Computed values

* W$_{2}$Cu (P$\bar{3}$m1): SevenNet-0 (machine-learned potential) second-order elastic constant C$_{44}$ 30.47 GPa, polycrystalline Poisson's ratio ν (Hill average) 0.431, longitudinal acoustic velocity (polycrystalline average) 4.358 km s⁻¹, transverse acoustic velocity v$_{T}$ in polycrystalline form 1.517 km s⁻¹, θ$_{D}$^el 208.1 K
* RbAlSi (P6$_{3}$/mmc): PET-OMat-S+D3(BJ) (machine-learned potential) second-order elastic constant C$_{44}$ 8.27 GPa, polycrystalline Poisson's ratio ν (Hill average) 0.283, longitudinal acoustic velocity (polycrystalline average) 4.815 km s⁻¹, transverse acoustic velocity v$_{T}$ in polycrystalline form 2.648 km s⁻¹, θ$_{D}$^el 284.0 K
* Pt$_{4}$Pd$_{6}$LiAg (I4/mmm): MACE-MPA-0 (machine-learned potential) second-order elastic constant C$_{44}$ 68.96 GPa, polycrystalline Poisson's ratio ν (Hill average) 0.345, longitudinal acoustic velocity (polycrystalline average) 4.018 km s⁻¹, transverse acoustic velocity v$_{T}$ in polycrystalline form 1.955 km s⁻¹, θ$_{D}$^el 262.2 K
* Sn$_{3}$Si$_{5}$ (I$\bar{4}$2m): GFN1-xTB (tight binding) second-order elastic constant C$_{44}$ 33.50 GPa, polycrystalline Poisson's ratio ν (Hill average) 0.330, calculated Vickers hardness (empirical relation) 4.281 GPa, longitudinal acoustic velocity (polycrystalline average) 5.259 km s⁻¹, transverse acoustic velocity v$_{T}$ in polycrystalline form 2.651 km s⁻¹, θ$_{D}$^el 300.5 K
* BaLuO6Br (P312): MACE-MPA-0 (machine-learned potential) second-order elastic constant C$_{44}$ 21.30 GPa, polycrystalline Poisson's ratio ν (Hill average) 0.341, longitudinal acoustic velocity (polycrystalline average) 4.237 km s⁻¹, transverse acoustic velocity v$_{T}$ in polycrystalline form 2.082 km s⁻¹, θ$_{D}$^el 275.5 K
* Ni2AuCu (P4/mmm): EAM (force field) second-order elastic constant C$_{44}$ 63.86 GPa, polycrystalline Poisson's ratio ν (Hill average) 0.353, longitudinal acoustic velocity (polycrystalline average) 3.793 km s⁻¹, transverse acoustic velocity v$_{T}$ in polycrystalline form 1.808 km s⁻¹, θ$_{D}$^el 260.1 K
* LaAgO (P4/nmm): DFT-LDA second-order elastic constant C$_{44}$ 12.86 GPa, polycrystalline Poisson's ratio ν (Hill average) 0.349, longitudinal acoustic velocity (polycrystalline average) 3.821 km s⁻¹, transverse acoustic velocity v$_{T}$ in polycrystalline form 1.841 km s⁻¹, θ$_{D}$^el 227.6 K
* CsAg$_{2}$ScP$_{2}$O$_{8}$ (P$\bar{3}$m1): SevenNet-l3i5 (machine-learned potential) second-order elastic constant C$_{44}$ 39.66 GPa, polycrystalline Poisson's ratio ν (Hill average) 0.286, longitudinal acoustic velocity (polycrystalline average) 5.006 km s⁻¹, transverse acoustic velocity v$_{T}$ in polycrystalline form 2.742 km s⁻¹, θ$_{D}$^el 373.6 K
* HfPdZn$_{2}$ (F$\bar{4}$3m): GGA-PBEsol second-order elastic constant C$_{44}$ 60.24 GPa, orientationally averaged unscreened plasma frequency 4.089 eV, ρ$_{0λ}$ averaged over transport directions 15.88 10⁻¹⁶ Ω m², polycrystalline Poisson's ratio ν (Hill average) 0.413
* KAl$_{2}$NbO$_{6}$ (R3): MACE-MPA-0 (machine-learned potential) second-order elastic constant C$_{44}$ 39.10 GPa, polycrystalline Poisson's ratio ν (Hill average) 0.306, longitudinal acoustic velocity (polycrystalline average) 6.641 km s⁻¹, transverse acoustic velocity v$_{T}$ in polycrystalline form 3.509 km s⁻¹, θ$_{D}$^el 525.4 K
* TiGeTe (P4/nmm): GGA-PBEsol second-order elastic constant C$_{44}$ 80.54 GPa, polycrystalline Poisson's ratio ν (Hill average) 0.216, longitudinal acoustic velocity (polycrystalline average) 5.165 km s⁻¹, transverse acoustic velocity v$_{T}$ in polycrystalline form 3.110 km s⁻¹, θ$_{D}$^el 385.3 K
* Ta$_{2}$CB (P$\bar{3}$m1): SevenNet-l3i5 (machine-learned potential) second-order elastic constant C$_{44}$ 121.7 GPa, polycrystalline Poisson's ratio ν (Hill average) 0.294, longitudinal acoustic velocity (polycrystalline average) 5.454 km s⁻¹, transverse acoustic velocity v$_{T}$ in polycrystalline form 2.945 km s⁻¹, θ$_{D}$^el 421.9 K
* CdAlBiS (R3m): GGA-PBEsol second-order elastic constant C$_{44}$ 16.25 GPa, polycrystalline Poisson's ratio ν (Hill average) 0.325, longitudinal acoustic velocity (polycrystalline average) 3.618 km s⁻¹, transverse acoustic velocity v$_{T}$ in polycrystalline form 1.842 km s⁻¹, θ$_{D}$^el 202.0 K
* SnSi$_{6}$C$_{7}$ (R3m): PET-OMAD-S (machine-learned potential) second-order elastic constant C$_{44}$ 120.5 GPa, polycrystalline Poisson's ratio ν (Hill average) 0.199, calculated Vickers hardness (empirical relation) 22.50 GPa, longitudinal acoustic velocity (polycrystalline average) 9.990 km s⁻¹, transverse acoustic velocity v$_{T}$ in polycrystalline form 6.127 km s⁻¹, θ$_{D}$^el 902.7 K
* YLuVAsO$_{8}$ (I$\bar{4}$m2): GGA-PBEsol second-order elastic constant C$_{44}$ 54.61 GPa, Γ-point frequency of the computational cell's topmost phonon branch 903.4 cm^-1, alloy formation enthalpy from the I$\bar{4}$m2 parent compounds Y$_{2}$VAsO$_{8}$ and Lu$_{2}$VAsO$_{8}$ 5.800 meV atom⁻¹, polycrystalline Poisson's ratio ν (Hill average) 0.326, longitudinal acoustic velocity (polycrystalline average) 6.229 km s⁻¹, transverse acoustic velocity v$_{T}$ in polycrystalline form 3.167 km s⁻¹
* W$_{2}$MoSnC$_{4}$ (P3m1): PET-OMat-S (machine-learned potential) second-order elastic constant C$_{44}$ 12.39 GPa, polycrystalline Poisson's ratio ν (Hill average) 0.428, longitudinal acoustic velocity (polycrystalline average) 4.834 km s⁻¹, transverse acoustic velocity v$_{T}$ in polycrystalline form 1.715 km s⁻¹, θ$_{D}$^el 243.1 K